Computed values

rhombohedral Ir₂CuAl₄ [No. 166] | DFT (PBEsol) | E_form: -0.7 eV/atom
trigonal Hf₃Nb₂Mo₃C₄ [No. 156] | vdW-DF2 (remark: doubtful: it includes the strain energy of another functional's geometry) | E_form: -0.2 eV/atom
trigonal RbLiSnCl₆ [No. 149] | AM05 | E_form: -1.4 eV/atom
monoclinic ScSb₅Se₃Te₆ [No. 8] | MACE-MPA-0+D3(BJ) (machine-learned potential) | E_form: -0.4 eV/atom
zinc-blende CdSe [No. 216] | DFT (PBEsol) | E_form: -0.6 eV/atom [experiment: CdSe (α, P63mc): formation enthalpy -136.4 kJ/mol (298.15 K, emf)]
tetragonal ZrTaC₂ [No. 129] | PET-MAD-S 1.6 (machine-learned potential) | E_form: -0.9 eV/atom
GaAlS3 [R3c] | r2SCAN meta-GGA | E_form: -0.9 eV/atom
orthorhombic Zr₃Ti₂NbSn₂Pb [No. 38] | r2SCAN meta-GGA | E_form: -0.4 eV/atom
monoclinic Sc₃RhGaAl₂SnGe [No. 6] | SevenNet-0 (machine-learned potential) | E_form: -0.8 eV/atom
SrZnOTe [P63mc] | N12 (remark: doubtful: it includes the strain energy of another functional's geometry) | E_form: -1.5 eV/atom
trigonal BaSc₂S₃ [No. 164] | optB88-vdW | E_form: -2.1 eV/atom
Ni4GeSi3 [Cmc21] | r2SCAN+rVV10 | E_form: -0.4 eV/atom
tetragonal TaCu₂Al [No. 99] | r2SCAN meta-GGA | E_form: -0.1 eV/atom
monoclinic Mg₆Se₄TeS [No. 8] | PBEsol+D3(BJ) | E_form: -1.2 eV/atom
monoclinic Li₃SbO₄ [No. 13] | r2SCAN meta-GGA | E_form: -2.1 eV/atom
monoclinic Mg₂IrZn₂ [No. 15] | r2SCAN meta-GGA | E_form: -0.3 eV/atom
orthorhombic YCoGe₂ [No. 63] | r2SCAN+rVV10 | E_form: -0.7 eV/atom
orthorhombic RbNa₂H₃ [No. 71] | HSE06 hybrid DFT | E_form: -0.2 eV/atom
tetragonal MgPtIn₄ [No. 140] | MACE-MPA-0 (machine-learned potential) | E_form: -0.3 eV/atom
monoclinic CdHgZnS₃ [No. 5] | r2SCAN meta-GGA | E_form: -0.5 eV/atom
rhombohedral Ag₅PdAl₉ [No. 146] | DFT (PBEsol) | E_form: -0.1 eV/atom
tetragonal Y₃RuAu₂ [No. 123] | PET-OMat-S (machine-learned potential) | E_form: -0.7 eV/atom
Hf2ZrTaFe8 [P3m1] | r2SCAN meta-GGA | E_form: -0.2 eV/atom
monoclinic NiSiO₃ [No. 15] | HSE06 hybrid DFT | E_form: -2.3 eV/atom